Simulation summary

## C26H10N4S4 (space group P-1)
r2SCAN+rVV10 results
mean Bader basin volume (C): 9.8 Å³
mean Bader basin volume (H): 6.3 Å³
mean Bader basin volume (N): 22.4 Å³
mean Bader basin volume (S): 24.1 Å³